First-principles data

r2SCAN meta-GGA gives Sc2Zr2Ta7C9 [P-1] a net spin moment of 0.00 μ_B/atom. r2SCAN meta-GGA gives CuHf2O5 [P21/c] a net spin moment of 0.00 μ_B/atom. r²SCAN+rVV10 gives AgCuPtS2 [P21/m] a net spin moment of 0.00 μ_B/atom. r2SCAN meta-GGA predicts that Cu3AlO6 [C2/m] has a net spin moment of 0.00 μ_B/atom. r²SCAN+rVV10 gives LaAu3S3 [Fddd] a net spin moment of 0.00 μ_B/atom. r²SCAN+rVV10 predicts that ScMn3P3 [Cm] has a net spin moment of 0.25 μ_B/atom. r²SCAN+rVV10 predicts that Bi2AlO5 [P21] has a net spin moment of 0.00 μ_B/atom. r2SCAN meta-GGA predicts that Sc3SiB4 [P-6m2] has a net spin moment of 0.00 μ_B/atom. r2SCAN meta-GGA gives FePd6AlB [P4/n] a net spin moment of 0.00 μ_B/atom. r²SCAN+U predicts that CuOsO3 [I4122] has a net spin moment of 0.00 μ_B/atom. r2SCAN meta-GGA predicts that Fe8C [I4/mmm] has a net spin moment of 2.24 μ_B/atom. r2SCAN meta-GGA predicts that ScSiTe3 [R-3] has a net spin moment of 0.00 μ_B/atom.